First-principles data

At the DFT-r2SCAN level, the (001) surface of RhSnS (space group P21/c) shows a surface energy per unit area of 0.93 J/m^2. According to r2SCAN+rVV10, the (01-11) surface of Tl2Se (space group P-3m1) (remark: perhaps lowered by a distortion) has a surface energy per unit area of 0.23 J/m^2. At the r2SCAN+rVV10 level, the (110) surface of LiHgI3 (space group Cmc21) shows a surface energy per unit area of 0.19 J/m^2. According to DFT-r2SCAN, the (0 1 1) surface of orthorhombic Ti4ZnN2 (titanium zinc nitride) (space group #63) has a surface energy per unit area of 2.23 J/m^2. At the DFT-r2SCAN level, the (1 1 -1) surface of monoclinic Ca3WO6 (calcium tungsten oxide) (space group #14) shows a surface energy per unit area of 1.19 J/m^2. According to r2SCAN+rVV10, the (1 0 2) surface of tetragonal AgCd2InSe4 (silver cadmium indium selenide) (space group #121) has a surface energy per unit area of 0.49 J/m^2. According to DFT-r2SCAN, the (1 0 1) surface of orthorhombic RbTl3O5 (rubidium thallium oxide) (space group #62) has a surface energy per unit area of 0.53 J/m^2. According to r2SCAN+rVV10, the (1 1 1) surface of tetragonal SrZnSe2 (strontium zinc selenide) (space group #115) has a surface energy per unit area of 0.19 J/m^2. According to DFT-r2SCAN, the (100) surface of Co2GeAs (space group P21/c) (no spin) has a surface energy per unit area of 1.79 J/m^2. According to DFT-r2SCAN, the (1 1 0) surface of monoclinic Ag2HgGeSe3S (space group #8) has a surface energy per unit area of 0.27 J/m^2. At the r2SCAN+rVV10 level, the (01-1) surface of RbH2I3O9 (space group P1) shows a surface energy per unit area of 0.42 J/m^2. According to DFT-r2SCAN, the (2 2 1) surface of A15 Nb3Ga has a surface energy per unit area of 2.12 J/m^2. According to DFT-r2SCAN, the (0001) surface of rhombohedral Y3ScO6 (yttrium scandium oxide) (space group #148) has a surface energy per unit area of 1.42 J/m^2. At the r2SCAN+rVV10 level, the (0 0 1) surface of H-LaBO3 (space group #11) shows a surface energy per unit area of 0.84 J/m^2. According to DFT-r2SCAN, the (1 1 2) surface of orthorhombic NbCuSi (niobium copper silicide) (space group #62) has a surface energy per unit area of 2.11 J/m^2. At the r2SCAN+rVV10 level, the (0 1 0) surface of orthorhombic Ca3ZnAl intermetallic (space group #63) (remark: perhaps lowered by a distortion) shows a surface energy per unit area of 0.61 J/m^2. According to r2SCAN+rVV10, the (0 1 0) surface of orthorhombic LaSnBi intermetallic (space group #63) has a surface energy per unit area of 1.03 J/m^2. According to DFT-r2SCAN, the (001) surface of DyFe2Si2 (space group I4/mmm) has a surface energy per unit area of 2.02 J/m^2. At the DFT-r2SCAN level, the (12-32) surface of Ca4SiO6 (space group R-3c) shows a surface energy per unit area of 1.05 J/m^2. At the r2SCAN+rVV10 level, the (100) surface of InTe (space group Fm-3m) shows a surface energy per unit area of 0.38 J/m^2. According to DFT-r2SCAN, the (1 1 3) surface of orthorhombic Mg6Pd intermetallic (space group #63) has a surface energy per unit area of 0.89 J/m^2. According to DFT-r2SCAN, the (10-10) surface of D019 MoRh3 has a surface energy per unit area of 2.60 J/m^2. At the DFT-r2SCAN level, the (2 1 1) surface of tetragonal Hf2NbSi2 (hafnium niobium silicide) (space group #127) shows a surface energy per unit area of 2.26 J/m^2. According to r2SCAN+rVV10, the (1 0 2) surface of defect chalcopyrite ZnAl2Te4 has a surface energy per unit area of 0.57 J/m^2.